interstitial Cl in amorphous Ga-Zn-O with an Ga/Zn atomic ratio of 1/1, site where it relaxes to chloride at q = -1, with Cl–Zn bonds of 2.39 and 2.41 Å, Fermi level at the CBM, referenced to ½Cl2 | DD-PBE0 (remark: a learned potential made the glass; not checked against measurements; one site in one model) | E_f (q = -1): -2.37 eV